Computed values

According to DFT-PBE, WMoGe2Si2 (space group Cm) has a theoretical energy gap of 0.00 eV. At the PET-OMAD-S (machine-learned potential) level, NbV2As (space group Ama2) shows a VRH shear modulus G of 90.35 GPa, a Hill Young's modulus E_H of 231.9 GPa, a Γ-point frequency of the computational cell's topmost phonon branch of 293.7 cm-1 and a V3As–Nb3As mixing energy (Pm-3n endmembers as reference) of 59.06 meV per atom. At the EAM (force field) level, CoNi2Al2 (space group Imm2) (remark: doubtful: it relaxed to a cell whose proportions differ from the given one's by over 8%) shows a volume per atom of 11.9 Å^3/atom. At the DFT-r2SCAN level, Mn substituting for Na in Na2MoO4 (space group I41/amd) (1 in 8) shows a substitution energy of 2.18 eV. According to HSEsol, ScInAl2N4 (space group Pm) has a theoretical energy gap of 3.21 eV. According to MACE-MPA-0 (machine-learned potential), the (001) surface of HfO2 (space group Pbca) (15.1 Å film) has an E_surf of 1.48 J/m2. According to RPBE, the YTaO4(100) surface (space group P2_1) (15.5 Å film) has an ionization energy of 6.40 eV. At the DFT-r2SCAN level, hafnium incorporated on the titanium sublattice (site 2 of 3) in TaTi3Si4 (space group Pmmm) (16.7% Hf) shows a D(E) averaged from about 0.4 eV below to about 0.4 eV above E_F of 0.513 states/eV per atom. According to DFT-PBEsol, CsRbSnI6 (space group F-43m) has a volumetric mass density of 4.783 g/cm³, an average nearest-neighbour interatomic distance of 3.136 angstrom, an a-axis length of 11.51 angstrom, a mean interatomic distance between cesium and its 12 nearest neighbouring atoms of 4.070 angstrom and a mean interatomic distance between rubidium and its 12 nearest neighbouring atoms of 4.070 angstrom. At the DFT-PBE level, nitrogen incorporated on the carbon sublattice in WMoCSi (space group Pmm2) (under +0.5% of biaxial strain in the (100) plane (on the ordered crystal's own axes), 25% N) shows a D(E) averaged from about 0.4 eV below to about 0.4 eV above E_F of 0.442 states/eV per atom. At the DFT-PBE level, the NiAs-type NiBi(10-10) surface (10.7 Å film) (remark: doubtful: it includes the strain energy of another functional's geometry) shows an E_surf of 0.65 J/m2. According to revPBE+D3(BJ), gallium incorporated on the silicon sublattice (site 3 of 4) in ordered Sn0.1Si0.4Ge0.5 (space group Cm) (1 in 12) (remark: doubtful: it includes the strain energy of another functional's geometry) has a substitution energy of 0.11 eV. At the PBE0+D3(BJ) level, ordered Sn0.5Ge0.5O2 (space group Cmmm) shows a theoretical largest E_g near the Fermi energy of 3.577 eV and a theoretical energy of the lowest unoccupied state relative to the highest occupied state of 3.577 eV. According to DFT-PBE, V2SiN2S2 (space group P-6m2) (under -2.4% of biaxial strain in the (0001) plane (on the ordered crystal's own axes)) has an a-axis length of 2.948 angstrom and a unit cell dimension c of 10.46 angstrom. According to PBE+D3(BJ), Pt2S2SeTe (space group P3m1) has an a-axis length of 3.757 angstrom, a unit cell dimension c of 9.518 angstrom, a volumetric mass density of 9.432 g/cm³, an average nearest-neighbour interatomic distance of 2.497 angstrom and an average spacing between neighboring layers of 9.518 angstrom. At the DFT-PBE level, indium incorporated on the cadmium sublattice (next to 6 Cd, 1 Ge and 1 Si) in Ca2Cd6SiGe (space group P4mm) (16.7% In) shows a D(E) averaged from about 0.4 eV below to about 0.4 eV above E_F of 0.386 states/eV per atom. According to DFT (LDA), Ge substituting for As in zinc-blende InAs (space group F-43m) (1 in 16) (remark: doubtful) has a total spin magnetic moment of the cell of 0.000 μB and a maximum site-projected spin moment of 0.000 μB. According to PBE+D3(BJ), a sheet of WPBr (space group R3m) (2 layers) has a cleaving energy of 1.19 J/m2. At the DFT-PBE level, chlorine incorporated on the sulfur sublattice (6-fold site) in CsSbS2 (space group P2_1/c) (12.5% Cl) shows a total spin magnetic moment of the cell of 1 μB and a maximum site-projected spin moment of 0.266 μB. At the DFT-PBE level, SnGe (space group P-6m2) shows a D(E) averaged from about 0.2 eV below to about 0.2 eV above E_F of 0.047 states/eV per atom. According to HSEsol, the (11-20) surface of CuPt-ordered GaAlAs2 (space group R3m) (10.2 Å film) has an electron affinity of 4.22 eV. According to DFT-HSE06, a neutral oxygen-site vacancy (next to 1 Ge) in Ba2ZnGe2O7 (space group P-42_1m) (24-atom cell) has a theoretical largest E_g near the Fermi energy of 4.047 eV and a theoretical energy of the lowest unoccupied state relative to the highest occupied state of 4.047 eV. At the DFT-PBE level, the (11-20) surface of FePd (space group R-3m) (6.8 Å film) shows a magnetization M of 1.71 μ_B/atom. At the DFT-PBEsol level, tantalum incorporated on the lutetium sublattice in LuFe2 (space group Fd-3m) (12.5% Ta) shows an a-axis length of 6.977 angstrom, an average distance from the dopant site to its 16 nearest neighbors of 2.886 angstrom and a per-atom volume change ΔV/V_0 of -1.357 %. According to rigid-ion Morse (force field), BaSrTi2O6 (space group R3m) (remark: doubtful: this method may have relaxed the cell to another structure than the given one) has a volume per atom of 12.5 Å^3/atom. At the DFT-PBE level, the ordered NiGe0.5Si0.5(010) surface (space group Pmc2_1) (16.9 Å film) (remark: doubtful: it includes the strain energy of another functional's geometry) shows an E_surf of 2.03 J/m2. At the DFT-PBEsol level, the (110) surface of TiRuNiAl (space group P4mm) (6.4 Å film) shows an electron work function of 4.65 eV. According to PBE+D3(BJ), a sheet of ordered Ga0.5Al0.5Te (space group P3m1) (1 layer) (remark: doubtful) has an electron affinity of 3.63 eV. According to DFT-PBEsol, CsSrCl3 (space group Cmcm) has a reciprocal of the direction-averaged inverse hole effective mass of 1.559 m0, a VRH shear modulus G of 7.94 GPa, a Hill Young's modulus E_H of 20.90 GPa, a ν_VRH of 0.315 and a longitudinal acoustic velocity (polycrystalline average) of 3.001 km s⁻¹. At the DFT-PBEsol level, the CoNiSi4(100) surface (space group Pmmn) (7.5 Å film) shows an E_surf of 1.77 J/m2. At the DFT-PBE level, a (001) film of NaCl (about 14 Å thick, with K for the outermost Na) shows an electron affinity of 0.84 eV. At the DFT-PBE level, zinc incorporated on the silver sublattice in L1₂-ordered AgPt3 (1 in 8) shows a D(E) averaged from about 0.4 eV below to about 0.4 eV above E_F of 0.875 states/eV per atom.